Calculated properties

| compound | symmetry | system | functional | remark | overall reaction energy, normalised to the number of atoms removed [eV] |
|---|---|---|---|---|---|
| fluorinated monoclinic HfO2(-111), with 18.3 F per nm² | - | reaction Hf* + 4 F* + 3 CH3SH(g) → Hf vacancy + HfF(SCH3)3(g) + 3 HF(g) at a top Hf atom (originally bonded to 6 F; already out on the surface, 6.3 Å from its lattice site), in a rebuilt form of the surface, 1.31 nm² cell | RPBE//r²SCAN+rVV10 | r2SCAN+rVV10 missed its lab check on which materials etch; the surface has many rebuilt forms, and lower ones may exist; the surface is metastable, as it has a lower form | 3.87 |
| HfF4(100) with one added HfF4 unit | - | reaction Hf* + 4 F* + 4 CH3OH(g) → Hf(OCH3)4(g) + 4 HF(g) at the added Hf atom (originally bonded to 6 F), 1.52 nm² cell | HSE06-D3(BJ)//r²SCAN+rVV10 | r2SCAN+rVV10 missed its lab check on which materials etch | 3.39 |
| InF3(s) | R-3c | etch reaction InF3(s) + NMe3(g) → InF3(NMe3)(g) | RPBE//r²SCAN+rVV10 | only r2SCAN+rVV10 has a lab check's verdict | 0.75 |
| clean α-Al2O3(0001) | - | reaction Al* + 3 HCl(g) + THF(g) → Al vacancy holding 3 H + AlCl3(THF)(g) at a top Al atom (originally bonded to 3 O), 1.37 nm² slab cell | ωB97M-V//r²SCAN+rVV10 | not checked against measurements | -2.90 |
| α-AlF3(01-12) with one extra AlF3 formula unit | - | reaction Al* + 3 F* + N2H4(g) → AlF3(N2H4)(g) at the added Al atom (originally bonded to 5 F), 1.92 nm² slab cell | RPBE//r²SCAN+rVV10 | not checked against measurements | 0.36 |
| clean Cu2O(111) surface | - | reaction Cu* + HCl(g) + 2 NH3(g) → Cu vacancy holding 1 H + CuCl(NH3)2(g) at a top Cu atom (originally bonded to 1 O), 1.24 nm² slab cell | r²SCAN+rVV10 | not checked against measurements; its electronic state is in doubt | -0.71 |
| CuCl2(001) facet | - | reaction Cu* + 2 Cl* + Hacnac(g) → Cu vacancy + CuCl(acnac)(g) + HCl(g) (acnac = 4-iminopent-2-en-2-olate) at a top Cu atom (originally bonded to 4 Cl), 1.67 nm² slab cell | RPBE//r²SCAN+rVV10 | r2SCAN+rVV10 missed its lab check on which materials etch; a lower magnetic state may exist; its electronic state is in doubt | 1.07 |
| bulk CoF2 | P42/mnm | etch reaction CoF2(s) + CH4(g) → CoF(CH3)(g) + HF(g) | r²SCAN+rVV10 | - | 4.65 |
| CoCl2(10-14) with one added CoCl2 unit | - | reaction Co* + 2 Cl* + 2 HI(g) → CoI2(g) + 2 HCl(g) at the added Co atom (originally bonded to 4 Cl), 1.49 nm² slab cell | r²SCAN+rVV10 | this method missed its lab check on which materials etch | 1.02 |
| ZrF4(s) | C2/c | etch reaction ZrF4(s) + H2O(g) → ZrF3(OH)(g) + HF(g) | r²SCAN+rVV10 | - | 3.12 |
| SnO2(110) (rutile, fluorinated, F coverage 9.3 nm⁻²) | - | reaction Sn* + 4 F* + CH3CN(g) → Sn vacancy + SnF4(CH3CN)(g) at a top Sn atom (originally bonded to 5 O and 1 F), 1.29 nm² slab cell | HSE06-D3(BJ)//r²SCAN+rVV10 | not checked against measurements; sensitive to the slab's thickness | 4.96 |